| crystal | system | functional | remark | result |
|---|---|---|---|---|
| polar orthorhombic (Pca21) HfO2 with Ba on 3.12% of the cation sites and compensating vacancies on 1.56% of the O sites | clamped to the polar phase's (111) plane at +3% biaxial strain, in its own lowest orientation, one quasi-random Hf31BaO63 cell | r2SCAN+rVV10 | - | average Bader charge per Ba atom 1.54 e; average Bader charge per Hf atom 2.73 e; average Bader charge per O atom -1.37 e |
| polar orthorhombic ZrO2 (space group 29) with cation-site Ba at 3.12% and compensating O vacancies on 1.56% of the O sublattice | epitaxial constraint: polar phase (001), biaxial strain -1%, orientation of lowest energy for this phase, 1 SQS, Zr31BaO63 | r2SCAN+rVV10 | - | average Bader charge per Ba atom 1.53 e; average Bader charge per Zr atom 2.68 e; average Bader charge per O atom -1.34 e |
| polar orthorhombic ZrO2 (space group 29) with cation-site Ba at 6.25% and compensating O vacancies on 3.12% of the O sublattice | (001) film, +2% biaxial strain, one Zr30Ba2O62 SQS | r2SCAN+rVV10 | - | average Bader charge per Ba atom 1.55 e; average Bader charge per Zr atom 2.68 e; average Bader charge per O atom -1.35 e |
| tetragonal (P42/nmc) ZrO2 with Ba on 6.25% of the cation sites and Mo on 6.25% of the cation sites | stress-free, one quasi-random Zr28Ba2Mo2O64 cell | r2SCAN+rVV10 | the tetragonal cell is distorted, and is tetragonal only on average | average Bader charge per Ba atom 1.55 e; average Bader charge per Zr atom 2.69 e; average Bader charge per Mo atom 2.81 e; average Bader charge per O atom -1.31 e |